Computed values

[r2SCAN] W2Be3Si in Cmcm, #63: mass density = 10.72 g/cm³, energy above the lowest-energy combination of other phases = 34 meV per atom, crystal binding energy relative to isolated atoms = 5.62 eV per atom, density of states at the Fermi energy = 0.33 per eV per atom